Simulation summary

Compound  Symmetry  Case  Functional  Remark  Result
single Au adatom on bare α-quartz SiO2(0001), closed by siloxane bridges  -  -  r2SCAN+rVV10  this method missed its lab check on barriers  hopping diffusion barrier in the easiest direction 0.065 eV; hopping diffusion barrier in the second easiest direction 0.065 eV
missing O atom near the interface of amorphous Al2O3 with amorphous InGaZnO4  -  distance to interface 2 = 2.5 Å, in a-InGaZnO4, neighbors 1 × Ga, 2 × In, 1 × Zn, EF − E_VBM(a-InGaZnO4) = 0, μ from the O2 molecule  HSE06  one site in one model; a nearby site is lower; a lower state of another sort isn't counted; a lower structure may be missing; not checked against measurements  formation energy (charge +2) -0.98 eV
TaOF3(OH)2²⁻ ion in water solution  -  octahedral, S = 0  ωB97M-V/SMD//B3LYP-D4 with 12 explicit outer waters  -  total intrinsic atomic orbital charge on the outer waters -0.42 e
cation-deficient wurtzite Zn0.67Mg0.33O with 4.17% of cation sites vacant to compensate La on 8.33% of cation sites  -  fully relaxed, single Zn26Mg16La4O48 SQS, single domain  HSE06  not checked against measurements  elastic constant C11 165 GPa; elastic constant C12 89 GPa; elastic constant C13 83 GPa; elastic constant C33 162 GPa; elastic constant C44 39 GPa
beta-silicon nitride  -  Ge-H pair (Ge_Si–H_i), charge +1, C1 symmetry, local vibrational mode: the highest of 4, mainly a stretch of N-H  r2SCAN  rough, as the stretch pulls hard on its neighbours  isotope shift of the harmonic wavenumber (D in place of the defect's H) -659.5 cm-1; harmonic H/D wavenumber ratio (D in place of the defect's H) 1.362; isotope shift of the harmonic wavenumber (¹⁵N in place of ¹⁴N at an N 1.07 Å from the defect's H) -5.6 cm-1
gas-phase electron-impact dissociative ionization e + CrO2Cl(NH2) → CrO2Cl⁺ + NH2 + 2e  -  -  B2GP-PLYP-D3(BJ)//ωB97X-D3(BJ)  not checked against measurements  thermochemical threshold energy at 0 K 13.23 eV
gaseous ReO3(NH2)  -  name: amidotrioxorhenium  binary-encounter-Bethe (BEB) theory on Hartree-Fock orbitals with an ωB97M-V threshold  not checked against measurements; Hartree-Fock's electronic state may differ from DFT's  peak total electron-impact ionization cross section 9.60 Å²; electron energy at the peak of the ionization cross section 97 eV
ferroelectric LiTaO3  R3c  interstitial Ti  r2SCAN  -  distance from the Ti atom to its nearest neighbour, O (charge +2) 2.01 Å
gaseous SiHCl2Br  -  name: bromodichlorosilane  r2SCAN-D4//ωB97X-D3(BJ)  not checked against measurements  adiabatic electron affinity 0.85 eV; anion vertical detachment energy 2.74 eV
M-phase (P21/c) Hf0.5Zr0.5O2 (010) film with 4 layers of metal ions and vacuum on both sides  -  clean surfaces, Hf and Zr occupying alternate lattice planes  r2SCAN+rVV10  this method missed its lab check; the film left that phase as it relaxed, and what it became depends on the search  change from the bulk in the spacing between cation layers 1 and 2 (counted from the surface, mean of both faces) -7.8 %; change from the bulk in the spacing between cation layers 2 and 3 (counted from the surface, mean of both faces) 5.0 %
amorphous InGaZnO4  -  O atom (neighbours Ga at 1.86 Å (which has 4 O), Ga at 1.90 Å (4 O), Ga at 2.00 Å (5 O)), sample 4, generated by quenching, no defect introduced, smeared by 1 eV, energy axis anchored to the peak position measured for ZnO  r2SCAN with half a core hole  not checked against measurements; a learned potential made the glass  peak cross-section of the O K-edge absorption (1st of 2 peaks) 1.12 Mb; peak cross-section of the O K-edge absorption (2nd of 2 peaks) 1.11 Mb
gas-phase dissociation InMe2(NMe3) → InMe(NMe3) + CH3  -  -  ωB97M-V//ωB97X-D3(BJ)  not checked against measurements  bond dissociation energy at 0 K 1.33 eV
H2S adsorbed on CH3-terminated Si(111), with one CH3 on each top Si atom  -  associative (non-dissociative) adsorption at 0.87 nm⁻²  HSE06-D3//r2SCAN+rVV10  not checked against measurements  adsorption energy (negative if bound) -0.16 eV
hydroxylated monoclinic HfO2(-111), with 2.3 terminal OH and 2.3 bridging OH per nm²  -  N atom (in C9H24HfN3O3; bonded to 2 C and Hf, and to Hf of the surface; one of 2 alike) of the adsorbed product of the step O-Hf(NEtMe)3* + O3 → O-Hf(NEtMe)2(NMeCHMe-OOOH)* (earlier: Hf(NEtMe)4 binds at O-H and loses NEtMe as HNEtMe), coverage 0.76 per nm²  r2SCAN ΔSCF on r2SCAN+rVV10 geometries  its lab check passed, but had no case like this; the product may have lower forms  core-level N 1s binding energy (from the vacuum level of the adsorbate-free surface, calibrated to one measured line) 403.21 eV
a shorted capacitor of polar (Pca21) Hf0.5Zr0.5O2 (001) between Mo(110) electrodes  -  8 cation planes thick, ordered alloy, bcc Mo strained to fit the film, abrupt single-domain model, polarization counted from cubic fluorite, with 1/6 O removed for each outermost cation at its top interface, polarized toward the top interface  r2SCAN+rVV10  not checked against measurements  out-of-plane electric field in the film (negative if it opposes the polarization) -0.8 MV/cm
CH3CH2CH2CH3* on Ru(10-11)  -  -  rev-vdW-DF2  this method missed its lab check on binding energies  harmonic free energy of adsorption at 10 Pa (200 °C) 0.53 eV; harmonic free energy of adsorption at 10 Pa (300 °C) 0.76 eV; harmonic free energy of adsorption at 10 Pa (400 °C) 0.99 eV
bare NiAl(110)  -  O atom (bonded to S, and to Al and Ni of the surface) of intact adsorbed SO2, coverage 1.08 per nm²  RPBE ΔSCF on r2SCAN+rVV10 geometries  not checked against measurements  core-level O 1s binding-energy shift (relative to O bonded to S in gaseous SO2, after adding the adsorbate-free surface's work function) -4.22 eV
HfO2:(Sc,Ta) in the polar Pca2₁ phase, on 6.25% and 6.25% of cation sites respectively  -  σ = 0, Hf28Sc2Ta2O64 SQS (one configuration), monodomain, direction 1 = longest axis, direction 3 = +P defined from the fluorite structure  PBEsol  not checked against measurements  piezoelectric constant e33 -1.32 C/m²; piezoelectric constant e31 -1.66 C/m²; piezoelectric constant e32 -1.43 C/m²; piezoelectric constant e15 -0.26 C/m²; piezoelectric constant e24 0.69 C/m²
gas-phase reaction Al(NEt2)3 → AlH(NEt2)2 + EtN=CHMe  -  -  ωB97M(2)//PBE0-D3(BJ)  not checked against measurements  activation enthalpy at 298 K (one step) 158.1 kJ/mol
bare copper(111)  -  reaction AlEt3 → AlEt2* + Et* (AlEt3 = triethylaluminium), 0.88 nm² supercell  RPBE//r2SCAN+rVV10  not checked against measurements  reaction energy (from the separated reactants to the adsorbed products) 0.66 eV
the gas-phase reaction ZrCp2Cl2 + H2O → ZrCp2Cl(OH) + HCl  -  -  r2SCAN-D4//PBE0-D3(BJ)  not checked against measurements  reaction enthalpy at 298 K 46.1 kJ/mol
4H-silicon carbide  -  F-F pair (F_i–F_i), 4H polytype, charge 0, atom: F with 1 C at 1.57 Å and 1 Si at 1.67 Å, part of the defect  r2SCAN  -  Bader charge of F (ground state) -0.79 e
unimolecular decomposition InHCl2⁻ → H⁻ + InCl2 in vacuum  -  -  ωB97M-V//ωB97X-D3(BJ)  not checked against measurements  dissociation energy at 0 K 3.83 eV
bare TiSi2 (001) substrate (C54 phase)  -  surface Ti atom (bonded to 7 Si, and to O and N of the adsorbate; 0.1 Å above the adsorbate-free surface's top heavy atom) beside intact adsorbed N2O, areal coverage of 0.64 per square nanometer  r2SCAN ΔSCF on r2SCAN+rVV10 geometries  its lab check passed, but had no case like this; the thin slab distorts; the surface is metastable, as it has a lower form; its calibration, in a metal, may not carry over; at best metastable, as a reacted form is lower  core-level Ti 2p3/2 binding energy (from the Fermi level, calibrated to one measured line) 454.12 eV
gaseous tris(dimethylamino)silane (SiH(NMe2)3)  -  Si atom (bonded to H and 3 N), isolated gas-phase molecule  PBEsol ΔSCF on r2SCAN+rVV10 geometries  -  core-level Si 2p3/2 binding energy (from the vacuum level, calibrated to one measured line) 106.08 eV; core-level Si 2p3/2 binding-energy shift (relative to Si bonded to 4 H in gaseous SiH4) -1.01 eV
rutile-type TiO2 with 3 Sn substituted for Ti per 8 formula units  -  one quasi-random cell, stress-free, space group C2, the ideal rutile cell's axes a ≤ b, single domain at 0 K and fixed strain  PBEsol  the same calculation in r2SCAN+rVV10 missed its lab check; functionals give different space groups; the cell is polar, so this may be a frozen ferroelectric's response; undoped rutile TiO2 comes out much too soft  lowest principal static permittivity 44.4; middle principal static permittivity 46.2; highest principal static permittivity 57.3
LaNiPO  P4/nmm, no. 129  r2SCAN-relaxed structure  LAK + Boltzmann transport with a constant mean free path  the same calculation in r2SCAN missed its lab check; so anisotropic that a polycrystal's value can lie far from the mean; numerically unsure, as it hardly conducts in one direction  apparent carrier density from the size of the mean Hall coefficient at 295 K 20.3 ×10²² cm⁻³
2H-molybdenum disulphide  -  N-Ta pair (N_S–Ta_Mo), 2H polytype, at the measured lattice, charge 0, Cs symmetry, atom: the defect's N, with 2 Mo and 1 Ta as neighbours  r2SCAN  -  single-atom (Einstein) wavenumber (stiffest axis, with all other atoms held) 600 cm-1; single-atom (Einstein) wavenumber (middle axis, with all other atoms held) 577 cm-1; single-atom (Einstein) wavenumber (softest axis, with all other atoms held) 522 cm-1
amorphous Al2O3 surface at a coverage of 7.2 OH per nm²  -  Cl atom (bonded to Ga; accepting an H bond from O; one of 3 alike) of intact adsorbed GaCl3, areal coverage of 0.90 per square nanometer  PBEsol ΔSCF on r2SCAN+rVV10 geometries  its lab check passed, but had no case like this; one small patch, and a learned potential made the glass; the surface is metastable, as it has a lower form; a bond of the surface opens  core-level Cl 2p3/2 binding energy (from the vacuum level of the adsorbate-free surface, calibrated to one measured line) 204.22 eV
an isolated pair of neutral Ne and Ni atoms  -  lowest electronic state found, head-on collision, by centre-of-mass energy  scalar-relativistic CCSD(T)  not checked against measurements  distance of closest approach (at 3000 eV) 0.2655 Å
gaseous triethylphosphine (PEt3)  -  C atom (bonded to 2 H, C and P; one of 3 alike), isolated gas-phase molecule  PBEsol ΔSCF on r2SCAN+rVV10 geometries  -  core-level C 1s binding energy (from the vacuum level, calibrated to one measured line) 290.21 eV; core-level C 1s binding-energy shift (relative to C bonded to 4 H in gaseous CH4) -0.63 eV
reaction RhCp(CO)2(g) + 10 HCOOH(g) → Rh(s) + 17 CO(g) + 15/2 H2(g) + 5 H2O(g)  -  -  rev-vdW-DF2  this method missed its lab check, putting depositions too far uphill  electronic reaction energy 16.95 eV; reaction free energy with each gas at 1 bar (200 °C) 1.97 eV; reaction free energy with each gas at 1 bar (300 °C) -0.64 eV; reaction free energy with each gas at 1 bar (400 °C) -3.26 eV